Computed values

At the PBEsol level, the band of the Si-O stretch of OH bonded to Si (mixed with the bend of OH bonded to Si; motion of the slab's own bonds; the highest in wavenumber of 3 such; one mode per cell) at the reacting site after the step (O)2Hf(NEtMe)2* + H2O → (O)2Hf(NEtMe)(OH)* + HNEtMe (earlier: Hf(NEtMe)4 binds at O-H and loses NEtMe as HNEtMe, then the grafted group loses NEtMe as HNEtMe to another O-H) on amorphous SiO₂ with 4.1 OH/nm² (lateral cell size 1.5 nm²) (remark: one small patch, and a learned potential made the glass; the product may have lower forms) shows a d_avg of the bonds involved in the stretching mode of 1.603 Å. At the PBEsol level, the band of the symmetric C-H stretch of CH3 bonded to Ga (2 modes per cell) at the reacting site before the step O-GaMe2* + H2O → O-GaMe(OH)* + CH4 (earlier: GaMe3 binds at O-H and loses Me as CH4) on amorphous InGaZnO₄ with 6.9 OH/nm² (lateral cell size 1.2 nm²) (remark: one small patch, and a learned potential made the glass) shows a d_avg of the bonds involved in the stretching mode of 1.103 Å. According to PBEsol, the band of the Hf-O stretch of OH bonded to Hf (one mode per cell) at the reacting site after the step O-H* + RuCp2 → O-Ru(C5H5)* + CpH on hydroxylated monoclinic HfO₂(1̄11) slab carrying 2.3 bridging and 2.3 terminal OH groups per square nanometer (lateral cell size 1.3 nm²) (remark: the product may have lower forms) has a d_avg of the bonds involved in the stretching mode of 2.039 Å. According to r2SCAN+rVV10, the band of the O-H stretch of weakly hydrogen-bonded OH bonded to Si (6 modes per cell) at the reacting site after the step O-H* + MoO2Cl2 → O-MoO2Cl* + HCl on 4H-SiC(0001) with 1 ML of OH atop the surface Si atoms (lateral cell size 1.0 nm²) (remark: an idealized termination; the product may have lower forms) has a d_avg of the bonds involved in the stretching mode of 0.968 Å, a Cartesian IFC between the bonded atoms in the bond direction of 46.8 eV/Å² and a H···O hydrogen bond distance of 2.30 Å. According to r2SCAN+rVV10, the band of the symmetric C-H stretch of CH3 bonded to O (one mode per cell) at the reacting site before the step OMe* + H* → MeOH (earlier: MeOH dissociates at a bond to H) on bare Rh(111) (1.0 nm² cell) has a d_avg of the bonds involved in the stretching mode of 1.093 Å and a Cartesian IFC between the bonded atoms in the bond direction of 29.8 eV/Å². According to r2SCAN+rVV10, the band of the C-H stretch of CH2 bonded to two C (the higher in wavenumber of 2 such; one mode per cell) at the reacting site after the step Ru(chd)(CO)3 → Ru(chd)(CO)2* + CO (chd = 1,3-cyclohexadiene) on NH₂/NH-terminated β-Si₃N₄(0001) (6.0 NH₂ nm⁻², 6.0 NH nm⁻²) (lateral cell size 1.5 nm²) (remark: the product may have lower forms) has a d_avg of the bonds involved in the stretching mode of 1.094 Å and a Cartesian IFC between the bonded atoms in the bond direction of 29.2 eV/Å². At the r2SCAN+rVV10 level, the band of the Si-H stretch of SiH bonded to three Ru (one mode per cell) at the reacting site before the step SiH3* → SiH2* + H* (earlier: SiH4 dissociates at its bond to H) on pristine Ru(0001) (lateral cell size 1.0 nm²) (remark: other bonds also changed, which the equation doesn't show) shows a d_avg of the bonds involved in the stretching mode of 1.482 Å and a Cartesian IFC between the bonded atoms in the bond direction of 17.0 eV/Å². According to PBEsol, the band of the Si-C stretch of CH3 bonded to Si (mixed with the wag of SiH2 bonded to C and Si; one mode per cell) at the reacting site after the step SiH3CH3(g) → SiH2CH3* + H* (at the two atoms of one dimer (bare Si and bare Si)) on clean Si₀.₂₅Ge₀.₇₅(001) (2 × 1) (lateral cell size 2.5 nm²) (remark: the product may have lower forms) has a d_avg of the bonds involved in the stretching mode of 1.876 Å. According to PBEsol, the band of the symmetric C-H stretch of CH3 bonded to N (6 modes per cell) at the reacting site after the step O-H* + Hf(NMe2)4 → O-Hf(NMe2)3* + HNMe2 on Si₀.₅Ge₀.₅(100) with every dimer's Si capped by OH and its Ge by H, the OH groups on alternate sides of the row (lateral cell size 1.2 nm²) (remark: one random arrangement of the alloy; the product may have lower forms) has a d_avg of the bonds involved in the stretching mode of 1.113 Å. At the r2SCAN+rVV10 level, the band of the Al-F stretch of F bonded to Al (the higher in wavenumber of 2 such; one mode per cell) on fluorinated α-Al2O3(1-102), with 8.2 terminal F and 8.2 bridging F per nm² (lateral cell size 1.2 nm²) shows a d_avg of the bonds involved in the stretching mode of 1.625 Å and a Cartesian IFC between the bonded atoms in the bond direction of 31.3 eV/Å². According to rev-vdW-DF2, the band of the symmetric Mo-C stretch of C bonded to Co, three Mo and O (mixed with the skeletal bend at C bonded to Co, three Mo and O; one mode per cell) at the reacting site after the step CoCp(CO)2 → Co(C5H5)(CO)* + CO* on pristine Mo(110) (lateral cell size 1.1 nm²) (remark: the product may have lower forms) has a d_avg of the bonds involved in the stretching mode of 2.194 Å. At the r2SCAN+rVV10 level, the band of the O-H stretch of OH bonded to Si (one mode per cell) at the reacting site after the step H2O(g) → OH* + H* (at the two atoms of one dimer (bare Si and bare Ge)) on (2×1) reconstruction of clean Si(001) (lateral cell size 2.4 nm²) (remark: the product may have lower forms) shows a d_avg of the bonds involved in the stretching mode of 0.962 Å and a Cartesian IFC between the bonded atoms in the bond direction of 49.5 eV/Å².